First-principles data

HSE06 gives Cd3ZnS3Se [#6] a theoretical band gap of 2.00 eV.
r2SCAN+D3(BJ) predicts that TaTiW4Mo2 [#115] has a density of states within about 0.2 eV of the Fermi level of 0.547 states/eV per atom.
LDA gives PbSnTe2 [#160] (under uniaxial strain of +2.4% in the [1-100] direction) an energy relative to the unstrained cell of 2.451 meV/atom and a uniaxial stress, positive in tension of 1.016 GPa.
PBE0 gives ZnN2F2 [C2/m] a theoretical band gap of 8.12 eV.
PBEsol predicts that CaPtBr6 [#148] has a lowest optical phonon at the zone centre (negative if imaginary) of 59.56 cm⁻¹.
HSE06 predicts that MoAu5 [Cmmm] (remark: not the ground state) has a density of states within about 0.2 eV of the Fermi level of 0.324 states/eV per atom, a spin polarisation near the Fermi level of -13.86 % and a largest spin moment on one atom of 2.987 μB.
PET-OMAD-S (machine-learned potential) gives LaMo2B2N [#139] an energy of formation of -0.48 eV/atom.
EAM (force field) predicts that MgAgCu2 [#119] has an elastic constant C11 of 106.8 GPa, an elastic constant C12 of 117.1 GPa, an elastic constant C13 of 92.88 GPa, an elastic constant C33 of 128.5 GPa and an elastic constant C44 of 39.45 GPa.
r2SCAN gives ScAlWO6 [#163] (remark: doubtful: two programs disagree under PBEsol) a static permittivity of 36.7.
r2SCAN gives ZnGa2Te4 [P-42m] (on the lattice of ZnAl2Te4) (remark: doubtful) a mean electronic relative permittivity of 9.133 and a long-wavelength refractive index (mean over directions) of 3.022.
PET-OMAD-S+D3(BJ) (machine-learned potential) predicts that In2CS [#115] has a shear modulus (Hill average) of 34.45 GPa, a Young's modulus (Hill average) of 91.17 GPa, an elastic constant C11 of 161.4 GPa, an elastic constant C12 of 29.24 GPa, an elastic constant C13 of 65.44 GPa and an elastic constant C33 of 129.7 GPa.
r2SCAN predicts that ReRh2 [Cmcm] has a lattice constant a of 2.703 Å, a lattice constant b of 14.19 Å, a lattice constant c of 4.341 Å, a density of 15.64 g/cm³, a mean distance to the nearest neighbour of 2.662 Å and a shortest distance from Rh to its first shell of neighbours of 2.646 Å.
PET-OMat-S (machine-learned potential) predicts that V3WSi2C2 [#156] has a bulk modulus of 208 GPa.
rMS-RPBEl predicts that Lu3O4Br [#123] has a volume of 17.1 Å³/atom.
BLYP predicts that HfTiAg [#129] has a density of states within about 0.2 eV of the Fermi level of 0.764 states/eV per atom.
HSE06 predicts that Ta2W2MoN5 [P3m1] (+2.4% uniaxial strain along [0001], other dimensions held) has a theoretical band gap of 0.00 eV.
In experiments on AlN (P63mc), the refractive index is 2.15 (at 413.3 nm). G0W0+BSE predicts that 3C-aluminium nitride has a refractive index at 589 nm with excitons of 2.071.
r2SCAN predicts that K2SrOsO6 [#225] has a lowest optical phonon at the zone centre (negative if imaginary) of -59.72 cm⁻¹.
vdW-DF-cx gives PdIn2 [#140] (-1.6% isotropic strain within the (100) plane) a theoretical band gap of 0.00 eV.
MACE-MPA-0 (machine-learned potential) predicts that Cd4ZnO5 [#79] (remark: without LO-TO splitting) has a top optical phonon of 407 cm-1.
HSE06 gives Pt4CuAgGa2 [#65] a volume of 14.7 Å³/atom.
r2SCAN+D3(BJ) predicts that wurtzite zinc telluride [#186] (+0.75% isotropic strain within the (10-10) plane) has an energy relative to the unstrained cell of 0.967 meV/atom and a mean in-plane stress, positive in tension of 0.731 GPa.
PBEsol gives In4PN3 [#215] a highest zone-centre vibration of the computed cell of 488.1 cm⁻¹ and an energy of mixing from InP and InN in the F-43m structure of 122.9 meV/atom.
HSE06 predicts that IrCu8 [#139] (under uniaxial strain of +0.75% in the [110] direction) has a volume of 12.2 Å³/atom.